{"compound": "Au2Mg3Sc2Zn", "space_group": "#115", "method": "DFT-r2SCAN", "absorption of a small sphere in water (400 to 700 nm) [μm²/μm³]": 21, "absorption of a small sphere in water (700 to 1350 nm) [μm²/μm³]": 5.8}
{"compound": "As2CuLa2O2Pt", "space_group": "#115", "method": "DFT-r2SCAN", "absorption of a small sphere in water (400 to 700 nm) [μm²/μm³]": 7.3, "absorption of a small sphere in water (700 to 1350 nm) [μm²/μm³]": 16}
{"compound": "La2Ni2Ge", "space_group": "C2/c", "method": "DFT-r2SCAN", "absorption of a small sphere in water (400 to 700 nm) [μm²/μm³]": 12, "absorption of a small sphere in water (700 to 1350 nm) [μm²/μm³]": 4.5}
{"compound": "Cu3In2La", "space_group": "#65", "method": "DFT-r2SCAN", "absorption of a small sphere in water (400 to 700 nm) [μm²/μm³]": 21, "absorption of a small sphere in water (700 to 1350 nm) [μm²/μm³]": 5.3}
{"compound": "Co2ZnZr", "space_group": "#225", "method": "DFT-r2SCAN", "absorption of a small sphere in water (400 to 700 nm) [μm²/μm³]": 13, "absorption of a small sphere in water (700 to 1350 nm) [μm²/μm³]": 4.4}
{"compound": "B6ScTi2", "space_group": "#191", "method": "DFT-r2SCAN", "absorption of a small sphere in water (400 to 700 nm) [μm²/μm³]": 14, "absorption of a small sphere in water (700 to 1350 nm) [μm²/μm³]": 6.2}
{"compound": "AlGa2Ni4Sc", "space_group": "#166", "method": "DFT-r2SCAN", "absorption of a small sphere in water (400 to 700 nm) [μm²/μm³]": 18, "absorption of a small sphere in water (700 to 1350 nm) [μm²/μm³]": 7.8}
{"compound": "Mn7O12", "space_group": "#204", "method": "r2SCAN+U", "absorption of a small sphere in water (400 to 700 nm) [μm²/μm³]": 8.5, "absorption of a small sphere in water (700 to 1350 nm) [μm²/μm³]": 5.1}
{"compound": "As2InPd7Te2", "space_group": "#139", "method": "DFT-r2SCAN", "absorption of a small sphere in water (400 to 700 nm) [μm²/μm³]": 18, "absorption of a small sphere in water (700 to 1350 nm) [μm²/μm³]": 3.0}
{"compound": "Ti4ZnZr", "space_group": "#123", "method": "DFT-r2SCAN", "absorption of a small sphere in water (400 to 700 nm) [μm²/μm³]": 15, "absorption of a small sphere in water (700 to 1350 nm) [μm²/μm³]": 4.4}
{"compound": "BaCa2Pt9", "space_group": "R-3m", "method": "DFT-r2SCAN", "absorption of a small sphere in water (400 to 700 nm) [μm²/μm³]": 16, "absorption of a small sphere in water (700 to 1350 nm) [μm²/μm³]": 4.2}
{"compound": "NbSiZr", "space_group": "#129", "method": "DFT-r2SCAN", "absorption of a small sphere in water (400 to 700 nm) [μm²/μm³]": 12, "absorption of a small sphere in water (700 to 1350 nm) [μm²/μm³]": 5.0}